amorphous In-Ga-Zn-O (In:Ga:Zn = 1:3:2), O atom (bonded to 1 In, 2 Ga and 1 Zn; 2.17 Å from the defect) at an O vacancy holding two H (charge +2; as one H on metal and a hydroxyl; the missing O was bonded to 2 Ga and 2 Zn; nearest metals Zn at 1.5 Å, Ga at 1.9 Å, Zn at 2.2 Å, Ga at 2.3 Å and Ga at 3.3 Å) by DFT-r2SCAN (remark: not checked against measurements; a learned potential made the glass; without the cell's charged background, about 0.2 eV higher per unit of positive charge; with the core hole its sign may differ) → initial-state chemical shift of the O 1s binding energy from its mean in the defect-free film 0.03 eV, initial-state O 1s core-level binding energy shift relative to the same atom in the defect-free structure 0.43 eV
amorphous In-Ga-Zn oxide (In:Ga:Zn = 2:3:1), O atom (of a hydroxyl; neighbours Ga at 1.87 Å (which has 4 O), Ga at 2.26 Å (5 O), In at 2.32 Å (6 O); H at 0.993 Å; 0.99 Å from the defect) at interstitial H (charge +1; as a hydroxyl; nearest metals Zn at 2.3 Å, Zn at 2.4 Å, Ga at 2.4 Å, Ga at 2.5 Å and In at 3.0 Å) by DFT-r2SCAN (remark: not checked against measurements; a learned potential made the glass; without the cell's charged background, about 0.2 eV higher per unit of positive charge; with the core hole its sign may differ) → initial-state chemical shift of the O 1s binding energy from its mean in the defect-free film 0.77 eV, initial-state O 1s core-level binding energy shift relative to the same atom in the defect-free structure 1.33 eV
amorphous In-Ga-Zn-O (In:Ga:Zn = 2:1:2), O atom (bonded to 3 In and 1 Ga; 3.10 Å from the defect) at an O vacancy holding one H (charge +1; as H on metal; the missing O was bonded to 2 In and 1 Ga; nearest metals In at 2.0 Å, Ga at 2.0 Å, In at 2.1 Å, Ga at 3.2 Å and Zn at 3.6 Å) by DFT-r2SCAN (remark: not checked against measurements; a learned potential made the glass; includes a lasting rearrangement of the glass; without the cell's charged background, about 0.2 eV higher per unit of positive charge; with the core hole its sign may differ) → initial-state chemical shift of the O 1s binding energy from its mean in the defect-free film 0.15 eV, initial-state O 1s core-level binding energy shift relative to the same atom in the defect-free structure 0.10 eV
amorphous In-Ga oxide (In:Ga = 3:1), O atom (bonded to 4 In; 3.35 Å from the defect) at interstitial H (charge +1; as a hydroxyl; nearest metals Ga at 2.5 Å, In at 2.5 Å, In at 2.6 Å, In at 2.6 Å and In at 3.1 Å) by DFT-r2SCAN (remark: not checked against measurements; a learned potential made the glass; without the cell's charged background, about 0.2 eV higher per unit of positive charge; with the core hole its sign may differ) → initial-state chemical shift of the O 1s binding energy from its mean in the defect-free film 0.14 eV, initial-state O 1s core-level binding energy shift relative to the same atom in the defect-free structure 0.01 eV
amorphous In-Ga oxide (In:Ga = 1:2), O atom (bonded to 2 In and 1 Ga; to 1 In and 2 Ga without the defect; 2.71 Å from the defect) at interstitial H (charge -1; as a hydroxyl; nearest metals Ga at 2.3 Å, Ga at 2.5 Å, Ga at 2.5 Å, Ga at 2.6 Å and In at 3.0 Å) by DFT-r2SCAN (remark: not checked against measurements; a learned potential made the glass; metals trap two of the electrons, and in HSE06 such forms are almost never as stable as charge +1; includes a lasting rearrangement of the glass; without the cell's charged background, about 0.2 eV higher per unit of positive charge; with the core hole its sign may differ) → initial-state chemical shift of the O 1s binding energy from its mean in the defect-free film -0.38 eV, initial-state O 1s core-level binding energy shift relative to the same atom in the defect-free structure -0.43 eV
In-Ga-O in the amorphous phase (In:Ga at. ratio 1:5), O atom (bonded to 2 In and 2 Ga; 3.92 Å from the defect) at interstitial H (charge -1; as H on metal; nearest metals Ga at 1.6 Å, Ga at 1.9 Å, Ga at 2.6 Å, Ga at 2.9 Å and Ga at 3.0 Å) by DFT-r2SCAN (remark: not checked against measurements; a learned potential made the glass; usually not the lowest form at this charge; without the cell's charged background, about 0.2 eV higher per unit of positive charge; with the core hole its sign may differ) → initial-state chemical shift of the O 1s binding energy from its mean in the defect-free film -0.17 eV, initial-state O 1s core-level binding energy shift relative to the same atom in the defect-free structure -0.08 eV
amorphous Ga-Zn oxide (Ga:Zn = 1:2), O atom (bonded to 2 Ga and 1 Zn; 2.42 Å from the defect) at an O vacancy holding two H (charge +2; as one H on metal and a hydroxyl; the missing O was bonded to 1 Ga and 3 Zn; nearest metals Ga at 1.7 Å, Zn at 2.1 Å, Zn at 2.3 Å, Zn at 2.9 Å and Ga at 3.4 Å) by DFT-r2SCAN (remark: not checked against measurements; a learned potential made the glass; without the cell's charged background, about 0.2 eV higher per unit of positive charge; with the core hole its sign may differ) → initial-state chemical shift of the O 1s binding energy from its mean in the defect-free film 0.41 eV, initial-state O 1s core-level binding energy shift relative to the same atom in the defect-free structure 0.43 eV
amorphous Ga2O3, O atom (bonded to 3 Ga; 3.64 Å from the defect) at interstitial H (charge -1; as a hydroxyl; nearest metals Ga at 2.3 Å, Ga at 2.5 Å, Ga at 2.7 Å, Ga at 2.8 Å and Ga at 3.0 Å) by DFT-r2SCAN (remark: not checked against measurements; a learned potential made the glass; metals trap two of the electrons; includes a lasting rearrangement of the glass; without the cell's charged background, about 0.2 eV higher per unit of positive charge; with the core hole its sign may differ) → initial-state chemical shift of the O 1s binding energy from its mean in the defect-free film 0.10 eV, initial-state O 1s core-level binding energy shift relative to the same atom in the defect-free structure 0.14 eV
amorphous In-Ga-Zn-O (In:Ga:Zn = 1:1:4), O atom (bonded to 1 In, 1 Ga and 2 Zn; 3.95 Å from the defect) at an O vacancy (charge +2; the missing O was bonded to 1 In, 1 Ga and 2 Zn; nearest metals Zn at 2.1 Å, Zn at 2.3 Å, Ga at 2.3 Å, In at 2.6 Å and Ga at 2.9 Å) by DFT-r2SCAN (remark: not checked against measurements; a learned potential made the glass; without the cell's charged background, about 0.2 eV higher per unit of positive charge; with the core hole its sign may differ) → initial-state chemical shift of the O 1s binding energy from its mean in the defect-free film 0.62 eV, initial-state O 1s core-level binding energy shift relative to the same atom in the defect-free structure 0.69 eV
low-density non-crystalline InGaZnO4 (mass density 4.75 g/cm³), O atom (bonded to 2 In and 2 Zn; 3.98 Å from the defect) at two interstitial H from a split H2 (charge 0; as one H on metal and a hydroxyl; the metals nearest to either H are In at 1.7 Å, Zn at 2.4 Å, Zn at 2.4 Å, In at 2.8 Å and Zn at 3.4 Å) by DFT-r2SCAN (remark: not checked against measurements; a learned potential made the glass; the structure isn't a minimum in HSE06; with the core hole its sign may differ) → initial-state chemical shift of the O 1s binding energy from its mean in the defect-free film 1.03 eV, initial-state O 1s core-level binding energy shift relative to the same atom in the defect-free structure 0.25 eV
Ga-Zn-O in the amorphous phase (Ga:Zn at. ratio 5:1), O atom (bonded to 4 Ga; 3.81 Å from the defect) at an O vacancy holding one H (charge +1; as H on metal; the missing O was bonded to 3 Ga; nearest metals Ga at 1.9 Å, Ga at 2.0 Å, Ga at 2.1 Å, Ga at 3.0 Å and Ga at 3.5 Å) by DFT-r2SCAN (remark: not checked against measurements; a learned potential made the glass; without the cell's charged background, about 0.2 eV higher per unit of positive charge; with the core hole its sign may differ) → initial-state chemical shift of the O 1s binding energy from its mean in the defect-free film 0.69 eV, initial-state O 1s core-level binding energy shift relative to the same atom in the defect-free structure 0.25 eV
amorphous In-Ga-Zn oxide (In:Ga:Zn = 3:1:2), O atom (bonded to 2 In, 1 Ga and 1 Zn; 3.04 Å from the defect) at interstitial H (charge -1; as H on metal; nearest metals Zn at 1.7 Å, In at 1.8 Å, In at 2.8 Å, In at 2.8 Å and Ga at 3.4 Å) by DFT-r2SCAN (remark: not checked against measurements; a learned potential made the glass; usually not the lowest form at this charge; without the cell's charged background, about 0.2 eV higher per unit of positive charge; with the core hole its sign may differ) → initial-state chemical shift of the O 1s binding energy from its mean in the defect-free film -0.39 eV, initial-state O 1s core-level binding energy shift relative to the same atom in the defect-free structure -0.17 eV
amorphous Ga-Zn oxide (Ga:Zn = 2:1), O atom (bonded to 3 Ga; 3.36 Å from the defect) at an O vacancy (charge +2; the missing O was bonded to 2 Ga and 1 Zn; nearest metals Ga at 1.8 Å, Zn at 2.3 Å, Ga at 2.4 Å, Ga at 3.1 Å and Ga at 3.1 Å) by DFT-r2SCAN (remark: not checked against measurements; a learned potential made the glass; without the cell's charged background, about 0.2 eV higher per unit of positive charge; with the core hole its sign may differ) → initial-state chemical shift of the O 1s binding energy from its mean in the defect-free film 0.67 eV, initial-state O 1s core-level binding energy shift relative to the same atom in the defect-free structure -0.02 eV
amorphous Ga-Zn oxide (Ga:Zn = 1:5), O atom (bonded to 1 Ga and 2 Zn; 2.82 Å from the defect) at an O vacancy holding two H (charge 0; as two H on metals; the missing O was bonded to 1 Ga and 3 Zn; nearest metals Zn at 1.6 Å, Ga at 2.0 Å, Zn at 2.2 Å, Zn at 2.3 Å and Ga at 3.3 Å) by DFT-r2SCAN (remark: not checked against measurements; a learned potential made the glass; with the core hole its sign may differ) → initial-state chemical shift of the O 1s binding energy from its mean in the defect-free film 0.08 eV, initial-state O 1s core-level binding energy shift relative to the same atom in the defect-free structure 0.01 eV
amorphous In-Zn oxide (In:Zn = 1:5), O atom (bonded to 2 In and 1 Zn; 3.83 Å from the defect) at interstitial H (charge -1; as H on metal; nearest metals In at 1.8 Å, Zn at 2.7 Å, In at 2.8 Å, Zn at 2.9 Å and Zn at 2.9 Å) by DFT-r2SCAN (remark: not checked against measurements; a learned potential made the glass; usually not the lowest form at this charge; includes a lasting rearrangement of the glass; without the cell's charged background, about 0.2 eV higher per unit of positive charge; with the core hole its sign may differ) → initial-state chemical shift of the O 1s binding energy from its mean in the defect-free film -0.49 eV, initial-state O 1s core-level binding energy shift relative to the same atom in the defect-free structure -0.02 eV
amorphous In-Ga oxide (In:Ga = 2:1), O atom (bonded to 3 In and 1 Ga; 3.93 Å from the defect) at an O vacancy (charge 0; the missing O was bonded to 2 In and 1 Ga; nearest metals In at 1.7 Å, In at 1.9 Å, Ga at 2.0 Å, In at 3.6 Å and In at 3.8 Å) by DFT-r2SCAN (remark: not checked against measurements; a learned potential made the glass; with the core hole its sign may differ) → initial-state chemical shift of the O 1s binding energy from its mean in the defect-free film 0.21 eV, initial-state O 1s core-level binding energy shift relative to the same atom in the defect-free structure -0.18 eV